molybdenite (MoS₂) (space group No. 194), Cl-for-S substitution adjacent to the Mo vacancy, 2H polytype, at the measured lattice, charge -3 by r²SCAN (remark: such values missed their lab check, which had only other elements) → S 2p binding-energy shift from the defect-free crystal in the initial-state approximation (average of 2 atoms 3.5 Å from the defect center) -2.15 eV, S 2p binding-energy shift from the defect-free crystal in the initial-state approximation (average of 2 atoms 4.0 Å from the defect center) -0.94 eV, Mo 3d binding-energy shift from the defect-free crystal in the initial-state approximation (average of 2 atoms 4.1 Å from the defect center) -1.19 eV